The Ni-H pair (Ni on Cu's site and interstitial H) in Cu (Fm-3m) (108-site supercell, 1.64 Å apart, sharing 4 host neighbours, H beside 5 Cu) was studied in r2SCAN meta-GGA, where its change in the relaxation volume on pairing equals 0.0 Å³, its largest displacement of a host atom equals 0.04 Å, its Bader charge of Ni equals -0.03 e, its shortest Ni-Cu distance equals 2.50 Å, its displacement of Ni off the lattice site equals 0.03 Å and its Bader charge of H equals -0.27 e.

The Ti-C pair (Ti on Rh's site and interstitial C) in cubic Rh (Fm-3m, No. 225) (separated by 3.36 Å, 3 host atoms adjacent to both, 6 Rh around C, 108-site supercell) was studied in r2SCAN meta-GGA, where its change in the relaxation volume on pairing equals -0.2 Å³, its largest displacement of a host atom equals 0.10 Å, its Bader charge of Ti equals 1.53 e, its shortest Ti-Rh distance equals 2.65 Å, its displacement of Ti off the lattice site equals 0.05 Å and its Bader charge of C equals -0.56 e.

The Mo-O pair (Mo on Ru's site and interstitial O) in hexagonal Ru (P6<sub>3</sub>/mmc, No. 194) (separated by 2.78 Å, 3 host atoms adjacent to both, 4 Ru around O, 96-site supercell) was studied in r2SCAN meta-GGA, where its change in the relaxation volume on pairing equals -0.2 Å³, its largest displacement of a host atom equals 0.36 Å, its Bader charge of Mo equals 0.82 e, its shortest Mo-Ru distance equals 2.63 Å, its displacement of Mo off the lattice site equals 0.03 Å and its Bader charge of O equals -0.97 e.

Within r2SCAN meta-GGA, the Si-Cl pair (Si on Mo's site and Cl on Mo's site) in cubic Mo (Im-3m, No. 229) (3.25 Å pair in a 108-site cell, parent sites 3.15 Å apart, 2 host atoms common to both first shells) is found to have a change in the relaxation volume on pairing of 0.4 Å³, a largest displacement of a host atom of 0.08 Å, a Bader charge of Si of -0.56 e, a shortest Si-Mo distance of 2.69 Å, a displacement of Si off the lattice site of 0.08 Å and a Bader charge of Cl of -0.79 e.

Within r2SCAN meta-GGA, the C-O pair (interstitial C and interstitial O) in cubic AlRu (Pm-3m, No. 221) (CsCl type structure, 108-site supercell, 2.49 Å apart, sharing 1 host neighbour, C beside 2 Al and 4 Ru, O beside 2 Al and 2 Ru) is found to have a change in the relaxation volume on pairing of 1.4 Å³, a largest displacement of a host atom of 0.46 Å, a Bader charge of C of -1.50 e, a shortest C-Al distance of 1.91 Å, a Bader charge of O of -1.40 e and a shortest O-Al distance of 1.76 Å.

Within r2SCAN meta-GGA, the Ru-O pair (Ru on Cu's site and interstitial O) in tetragonal Al<sub>2</sub>Cu (I4/mcm, No. 140) (θ-phase, 96 lattice sites per supercell, pair distance 5.71 Å, sharing no host neighbours, O sitting next to 4 Al atoms) is found to have a change in the relaxation volume on pairing of 0.3 Å³, a largest displacement of a host atom of 0.23 Å, a Bader charge of Ru of -3.91 e, a shortest Ru-Cu distance of 2.50 Å, a displacement of Ru off the lattice site of 0.02 Å and a Bader charge of O of -1.83 e.

The Ti-N pair (Ti on Co's site and interstitial N) in Co (Fm-3m) (108-site supercell, 3.92 Å apart, sharing 1 host neighbour, N beside 6 Co) was studied in r2SCAN meta-GGA, where its change in the relaxation volume on pairing equals -0.1 Å³, its largest displacement of a host atom equals 0.12 Å, its Bader charge of Ti equals 1.32 e, its shortest Ti-Co distance equals 2.45 Å, its displacement of Ti off the lattice site equals 0.01 Å and its Bader charge of N equals -1.21 e.

Within r2SCAN meta-GGA, the Mn-Ti pair (Mn on Al's site and Ti on Al's site) in cubic Al (Fm-3m, No. 225) (3.92 Å pair in a 108-site cell, parent sites 3.99 Å apart, 4 host atoms common to both first shells) is found to have a change in the relaxation volume on pairing of 0.5 Å³, a largest displacement of a host atom of 0.05 Å, a Bader charge of Mn of -0.32 e, a shortest Mn-Al distance of 2.77 Å, a displacement of Mn off the lattice site of 0.04 Å and a Bader charge of Ti of 0.91 e.